Computed values

fluorine-modified reconstructed m-HfO2(001), with O replaced by 2 F (8.5 per 100 Å²), recoil ejection of F from the surface, one trajectory with 16.88 eV imparted along the outward normal to F lying 2.54 Å below the uppermost atom and held to the surface by 3 F-Hf bonds, 1.06 nm² surface cell at 0 K / r²SCAN molecular dynamics / normal translational energy En of F at time 4.15 fs: 16.22 eV / normal translational energy En of F at time 8.45 fs: 14.06 eV / normal translational energy En of F at time 12.41 fs: 10.31 eV / normal translational energy En of F at time 18.17 fs: 5.66 eV / normal translational energy En of F at time 26.01 fs: 3.56 eV / normal translational energy En of F at time 34.91 fs: 2.47 eV